Calculated properties

r²SCAN shifted to the HSE06 gap run on CaTa2O3(PO4)2 in C2/c, #15 finished: onset of direct absorption at 1 per μm = 5.25 eV, calculated onset above band gap = 0.23 eV, onset of direct absorption at 10 per μm = 5.38 eV, direct absorption at 589 nm = 0.00 per μm, efficiency of an ideal solar cell 0.5 μm thick by direct absorption = 0.0 %
r²SCAN+rVV10 shifted to the HSE06 gap run on Cs2US2Cl4 in C2/m, #12 finished: onset of direct absorption at 1 per μm = 3.03 eV, calculated onset above band gap = 0.20 eV, onset of direct absorption at 10 per μm = 3.12 eV, direct absorption at 589 nm = 0.00 per μm, efficiency of an ideal solar cell 0.5 μm thick by direct absorption = 4.6 %
r²SCAN+rVV10 shifted to the HSE06 gap run on Ca3Se2S in P-3m1, #164 finished: onset of direct absorption at 1 per μm = 3.95 eV, calculated onset above band gap = 0.95 eV, onset of direct absorption at 10 per μm = 4.11 eV, direct absorption at 589 nm = 0.00 per μm, efficiency of an ideal solar cell 0.5 μm thick by direct absorption = 0.0 %
r²SCAN+U shifted to the HSE06 gap run on CaNi(SeO4)2 in R-3, #148 finished: onset of direct absorption at 1 per μm = 5.63 eV, calculated onset above band gap = 0.63 eV, onset of direct absorption at 10 per μm = 5.98 eV, direct absorption at 589 nm = 0.00 per μm, efficiency of an ideal solar cell 0.5 μm thick by direct absorption = 0.0 %
r²SCAN+rVV10 shifted to the HSE06 gap run on C22H15Cl2O6P in P1, #1 finished: onset of direct absorption at 1 per μm = 4.63 eV, calculated onset above band gap = 0.02 eV, onset of direct absorption at 10 per μm = 4.72 eV, direct absorption at 589 nm = 0.00 per μm, efficiency of an ideal solar cell 0.5 μm thick by direct absorption = 0.0 %
r²SCAN shifted to the HSE06 gap run on Sn3B4O9 in P21/c, #14 finished: onset of direct absorption at 1 per μm = 4.16 eV, calculated onset above band gap = 0.46 eV, onset of direct absorption at 10 per μm = 4.64 eV, direct absorption at 589 nm = 0.00 per μm, efficiency of an ideal solar cell 0.5 μm thick by direct absorption = 0.0 %
r²SCAN shifted to the HSE06 gap run on Rb4PuF10 in P4/m finished: onset of direct absorption at 1 per μm = 5.08 eV, calculated onset above band gap = 1.32 eV, onset of direct absorption at 10 per μm = 5.15 eV, direct absorption at 589 nm = 0.00 per μm, efficiency of an ideal solar cell 0.5 μm thick by direct absorption = 0.1 %
r²SCAN+U shifted to the HSE06 gap run on NiCo(TeO3)2 in C2, #5 finished: onset of direct absorption at 1 per μm = 4.21 eV, calculated onset above band gap = 0.52 eV, onset of direct absorption at 10 per μm = 4.52 eV, direct absorption at 589 nm = 0.00 per μm, efficiency of an ideal solar cell 0.5 μm thick by direct absorption = 0.0 %
r²SCAN shifted to the HSE06 gap run on CsSi3O6(OH) in P212121, #19 finished: onset of direct absorption at 1 per μm = 7.24 eV, calculated onset above band gap = 0.60 eV, onset of direct absorption at 10 per μm = 8.79 eV, direct absorption at 589 nm = 0.00 per μm, efficiency of an ideal solar cell 0.5 μm thick by direct absorption = 0.0 %
r²SCAN shifted to the HSE06 gap run on ilmenite-type MgGeO3 in R-3, #148 finished: onset of direct absorption at 1 per μm = 6.09 eV, calculated onset above band gap = 0.15 eV, onset of direct absorption at 10 per μm = 6.63 eV, direct absorption at 589 nm = 0.00 per μm, efficiency of an ideal solar cell 0.5 μm thick by direct absorption = 0.0 %
r²SCAN shifted to the HSE06 gap run on CsSb2F11 in P21/c finished: onset of direct absorption at 1 per μm = 7.54 eV, calculated onset above band gap = 0.34 eV, onset of direct absorption at 10 per μm = 7.84 eV, direct absorption at 589 nm = 0.00 per μm, efficiency of an ideal solar cell 0.5 μm thick by direct absorption = 0.0 %
r²SCAN shifted to the HSE06 gap run on Rb2KNaO2 in Ibam, #72 finished: onset of direct absorption at 1 per μm = 3.51 eV, calculated onset above band gap = 0.30 eV, onset of direct absorption at 10 per μm = 4.27 eV, direct absorption at 589 nm = 0.00 per μm, efficiency of an ideal solar cell 0.5 μm thick by direct absorption = 1.2 %